Calculated properties

| Formula | Symmetry | Case | Method | Remark | Result |
|---|---|---|---|---|---|
| orthorhombic bismuth tungstate | Aea2, orthorhombic | (100) biaxial strain, ε = -1% | DFT (PBEsol) | - | calculated minimum direct energy gap 1.868 eV |
| monoclinic Y<sub>2</sub>Ni<sub>2</sub>Ga<sub>3</sub> | C2/m, monoclinic | - | rVV10 | - | D(E) averaged from about 0.2 eV below to about 0.2 eV above E<sub>F</sub> 0.716 states/eV per atom |
| rhombohedral Au<sub>2</sub>CuSn | R3m, rhombohedral | - | DFT (PBEsol) | - | cell volume per atom 18 Å³/atom |
| rhombohedral InB<sub>6</sub>Sb<sub>7</sub> | R3, rhombohedral | - | SevenNet-0+D3(BJ) (machine-learned potential) | - | cell volume per atom 19 Å³/atom |
| monoclinic Au<sub>3</sub>Sn<sub>4</sub> | C2/m, monoclinic | - | PET-OMAD-S (machine-learned potential) | - | cell volume per atom 23 Å³/atom |
| trigonal C<sub>6</sub>H<sub>10</sub>O<sub>3</sub> | P3<sub>2</sub>, trigonal | at p = 8 GPa | evGW@r2SCAN | - | calculated energy band gap 8.5 eV |
| orthorhombic KBaI<sub>2</sub>Br | Pmmm, orthorhombic | 1.5 GPa, Pmmm initial configuration | DFT (PBEsol) | - | cell volume per atom 45 Å³/atom |
| RbNa2MnO4 | I-4 | - | PET-OMat-S (machine-learned potential) | - | cell volume per atom 18 Å³/atom |
| Sn3Ge3Se2Te4 | Cm | - | r2SCAN+rVV10 | - | directionally averaged hole effective mass (harmonic mean) 0.267 mₑ |
| orthorhombic NiSiS | Pca2<sub>1</sub>, orthorhombic | - | r2SCAN meta-GGA | - | electron effective mass m* 0.99 mₑ |
| SnPt3S3Se5 | Pm | +2% biaxial strain in the (001) plane, other dimensions held | DFT-LDA | - | calculated energy band gap 0.2 eV |
| monoclinic scandium oxyiodide | C2/m, monoclinic | (100) biaxial strain, ε = -3% | r2SCAN+D3(BJ) | - | electron effective mass m* 1.47 mₑ |
| orthorhombic Ru<sub>2</sub>Ni<sub>3</sub> | Immm, orthorhombic | - | DFT-LDA | doubtful: it includes the strain energy of another functional's geometry | ΔH<sub>f</sub> 0.1 eV per atom |
| tetragonal TiNi<sub>4</sub>Al<sub>5</sub> | P4/mmm, tetragonal | (001) biaxial strain, ε = +2% | MEAM (force field) | doubtful: it relaxed to a cell whose proportions differ from the given one's by over 8% | cell volume per atom 13 Å³/atom |
| BaPbCoGe2 | I4mm | - | DFT (PBEsol) | - | elastic stiffness constant C<sub>33</sub> 123.8 GPa; elastic stiffness constant C<sub>44</sub> 34.51 GPa; Poisson's ratio (Voigt–Reuss–Hill average) 0.276; speed of sound (longitudinal, polycrystalline) 3.906 km s⁻¹; transverse elastic wave velocity in the polycrystal 2.173 km s⁻¹; Debye temperature from elastic constants 257.9 K |
| hexagonal MoRuSi | P-6m2, hexagonal | - | DFT-LDA | - | cell volume per atom 13 Å³/atom |
| tetragonal KAlSe<sub>2</sub> | I-42d, tetragonal | at p = 6 GPa | DFT-LDA | - | calculated energy band gap 2.6 eV |
| W3Ru3AgAl | Pmm2 | - | r2SCAN meta-GGA | - | calculated density 13.67 g/cm^3; avg. NN distance r<sub>NN</sub> 2.490 Å; a 4.949 Å; cell length b 4.965 Å; c-axis lattice parameter 4.892 Å; W-site bond distance averaged over the first neighbor shell 2.777 Å |
| rhombohedral ordered Ti<sub>0.5</sub>Hf<sub>0.5</sub>N | R-3m, rhombohedral | at p = 8 GPa | r2SCAN meta-GGA | - | relative volume change -2.687 % |
| rhombohedral COSe | R3m, rhombohedral | +4.5% biaxial (10-10) strain at constant perpendicular cell length | r2SCAN+D3(BJ) | - | min. optical phonon freq. at Γ (imag. as negative) 74.34 cm-1 |
| Zr4TaC5 | I4/m | - | r2SCAN meta-GGA | - | D(E) averaged from about 0.2 eV below to about 0.2 eV above E<sub>F</sub> 0.180 states/eV per atom |
| tetragonal Y<sub>2</sub>ZrIr<sub>3</sub> | P4/mmm, tetragonal | (001) biaxial strain, ε = +1% | DFT (PBEsol) | - | cell volume per atom 19 Å³/atom |
| tetragonal NbCoAl<sub>5</sub> | P4/mmm, tetragonal | - | BEEF-vdW | - | D(E) averaged from about 0.2 eV below to about 0.2 eV above E<sub>F</sub> 0.502 states/eV per atom |
| monoclinic S<sub>2</sub>As<sub>2</sub>O<sub>9</sub> | P2<sub>1</sub>/c, monoclinic | at p = 0.5 GPa | HSE06+D3(BJ) | - | calculated energy band gap 6.0 eV |